Simulation summary

Within SCAN+rVV10, Au_{Ag} in AgGa2PtSr [Cmme, No. 67] (1 of 6 replaced) (remark: doubtful: it includes the strain energy of another functional's geometry) is found to have an energy of substitution of -0.93 eV.